DFT results

According to DFT (r2SCAN), HfTi5 (space group Immm) has an average QTAIM charge of Ti of 0.07 e. At the DFT (r2SCAN) level, hexagonal MnN (manganese mononitride) (space group P6_3/mmc) shows an average QTAIM charge of Mn of 1.51 e and an average QTAIM charge of N of -1.51 e. At the r2SCAN+rVV10 level, orthorhombic Ba6Au2Ga (space group Fmmm) shows an average QTAIM charge of Ba of 0.81 e, an average QTAIM charge of Au of -1.63 e and an average QTAIM charge of Ga of -1.62 e. At the r2SCAN+rVV10 level, orthorhombic C9H5F3Hg (space group P2_12_12_1) shows an average QTAIM charge of C of 0.13 e and an average QTAIM charge of H of 0.04 e. According to DFT (r2SCAN), monoclinic La4InGe (space group P2_1/m) has an average QTAIM charge of La of 0.92 e, an average QTAIM charge of In of -1.78 e and an average QTAIM charge of Ge of -1.90 e. At the DFT (r2SCAN) level, monoclinic Li2PaSnSe4 (space group P2/m) shows an average QTAIM charge of Li of 0.91 e, an average QTAIM charge of Pa of 2.08 e, an average QTAIM charge of Sn of 0.96 e and an average QTAIM charge of Se of -1.22 e. At the DFT (r2SCAN) level, monoclinic Ba2Sr3Ag2 (space group C2/m) shows an average QTAIM charge of Ba of 0.75 e, an average QTAIM charge of Sr of 0.76 e and an average QTAIM charge of Ag of -1.90 e. At the DFT (r2SCAN) level, spinel FeCr2S4 (space group Fd-3m) shows an average QTAIM charge of Fe of 1.11 e, an average QTAIM charge of Cr of 1.41 e and an average QTAIM charge of S of -0.98 e. At the r2SCAN+rVV10 level, triclinic C8H2Ag5N5O9 (space group P-1) shows an average QTAIM charge of H of 0.15 e. According to r2SCAN+U, monoclinic MgCoMn3O8 (space group Cm) has an average QTAIM charge of Mg of 1.76 e, an average QTAIM charge of Co of 1.41 e, an average QTAIM charge of Mn of 1.99 e and an average QTAIM charge of O of -1.14 e. According to r2SCAN+rVV10, monoclinic La3GaO (space group C2/m) has an average QTAIM charge of La of 1.01 e, an average QTAIM charge of Ga of -1.62 e and an average QTAIM charge of O of -1.41 e. At the r2SCAN+U level, monoclinic PbCo(PO4)2 (space group C2/m) shows an average QTAIM charge of Pb of 2.29 e, an average QTAIM charge of Co of 1.51 e, an average QTAIM charge of P of 3.87 e and an average QTAIM charge of O of -1.44 e. At the DFT (r2SCAN) level, orthorhombic CrFeRuGa (space group Imm2) shows an average QTAIM charge of Cr of 0.67 e, an average QTAIM charge of Fe of 0.18 e, an average QTAIM charge of Ru of -0.82 e and an average QTAIM charge of Ga of -0.04 e. According to r2SCAN+rVV10, cubic Rb2RuBr6 (space group Fm-3m) has an average QTAIM charge of Rb of 0.86 e, an average QTAIM charge of Ru of 1.11 e and an average QTAIM charge of Br of -0.47 e. According to DFT (r2SCAN), Ta2VPd9 (space group P4/mmm) has an average QTAIM charge of Ta of 1.60 e, an average QTAIM charge of V of 1.15 e and an average QTAIM charge of Pd of -0.48 e. According to DFT (r2SCAN), tetragonal Ce2PdIn8 (space group P4/mmm) has an average QTAIM charge of Ce of 1.21 e, an average QTAIM charge of Pd of -0.89 e and an average QTAIM charge of In of -0.19 e. At the DFT (r2SCAN) level, triclinic Sr4ZnSn (space group P-1) shows an average QTAIM charge of Sr of 1.12 e, an average QTAIM charge of Zn of -1.83 e and an average QTAIM charge of Sn of -2.64 e. According to DFT (r2SCAN), monoclinic Li3CeU2Se6 (space group C2/m) has an average QTAIM charge of Li of 0.91 e, an average QTAIM charge of Ce of 1.74 e, an average QTAIM charge of U of 1.83 e and an average QTAIM charge of Se of -1.36 e. At the r2SCAN+rVV10 level, C12H20CoN10O6 (space group P-1) shows an average QTAIM charge of Co of 1.45 e, an average QTAIM charge of C of 0.35 e, an average QTAIM charge of O of -1.28 e, an average QTAIM charge of N of -0.63 e and an average QTAIM charge of H of 0.42 e. According to DFT (r2SCAN), orthorhombic Zr3PtAl3 (space group Cmcm) has an average QTAIM charge of Pt of -3.18 e and an average QTAIM charge of Al of -0.16 e. According to DFT (r2SCAN), hexagonal MgTi4SnC2 (space group P-6m2) has an average QTAIM charge of C of -2.28 e. At the DFT (r2SCAN) level, cubic La6Mg23C (space group Fm-3m) shows an average QTAIM charge of Mg of -0.20 e. According to r2SCAN+rVV10, orthorhombic Cs2RbPdO2 (space group Pnnm) has an average QTAIM charge of Cs of 0.75 e, an average QTAIM charge of Rb of 0.81 e, an average QTAIM charge of Pd of 0.08 e and an average QTAIM charge of O of -1.19 e. According to DFT (r2SCAN), tetragonal PuNF (space group P4/nmm) has an average QTAIM charge of Pu of 2.25 e, an average QTAIM charge of N of -1.43 e and an average QTAIM charge of F of -0.81 e. According to DFT (r2SCAN), CaLa2Co2 (space group Cmmm) has an average QTAIM charge of Ca of 0.36 e. At the DFT (r2SCAN) level, Y2CuAl7 (space group P4mm) shows an average QTAIM charge of Al of 0.03 e. At the r2SCAN+rVV10 level, monoclinic PaOBr (space group P2/m) shows an average QTAIM charge of Pa of 2.06 e, an average QTAIM charge of O of -1.40 e and an average QTAIM charge of Br of -0.67 e. At the DFT (r2SCAN) level, Ag2CdF6 (space group P-1) shows an average QTAIM charge of Ag of 1.28 e, an average QTAIM charge of Cd of 1.54 e and an average QTAIM charge of F of -0.68 e. At the DFT (r2SCAN) level, monoclinic La3ScMg (space group C2/m) shows an average QTAIM charge of La of 0.07 e, an average QTAIM charge of Sc of 0.25 e and an average QTAIM charge of Mg of -0.46 e. At the r2SCAN+U level, monoclinic Ce5Nb2O12 (space group C2/m) shows an average QTAIM charge of Ce of 2.16 e, an average QTAIM charge of Nb of 2.60 e and an average QTAIM charge of O of -1.33 e. At the r2SCAN+rVV10 level, rhombohedral Tl3Sc3NpSe8 (space group R-3m) shows an average QTAIM charge of Tl of 0.59 e, an average QTAIM charge of Sc of 1.80 e, an average QTAIM charge of Np of 1.87 e and an average QTAIM charge of Se of -1.13 e. According to DFT (r2SCAN), cubic PuNi4Cd (space group F-43m) has an average QTAIM charge of Pu of 1.26 e, an average QTAIM charge of Ni of -0.35 e and an average QTAIM charge of Cd of 0.13 e.